Task: estimate the r2SCAN+SOC result for the Mo-Ir-Al compound MoIr₅Al₄ [#123] (remark: doubtful).
Answer: near-Fermi-level density of states (DOS, window half-width ≈ 0.4 eV) 0.265 states/eV per atom

Q: What does hybrid DFT (HSE06) give for a (10-10)-oriented surface of Ba-Ir-Ga compound BaIrGa₂ [#194] (3.7-Å-thick slab) (remark: doubtful: it includes the strain energy of another functional's geometry)?
A: The γ_surf is 1.01 J m⁻².

Q: What does DFT (r2SCAN) give for a (10-11)-oriented surface of Ca₄Se₃ (calcium selenide) [#166] (3.5-Å-thick slab)?
A: The γ_surf is 0.70 J m⁻².

Q: What does r2SCAN+SOC give for Mg3Zn2In [P4/mmm]?
A: The calculated band gap is 0.00 eV.